the gas-phase dissociation HfCp2H2 → HfCpH2 + Cp | B2GP-PLYP-D3(BJ)//ωB97X-D3(BJ) (remark: not checked against measurements) | bond dissociation energy (BDE) at 0 K 5.08 eV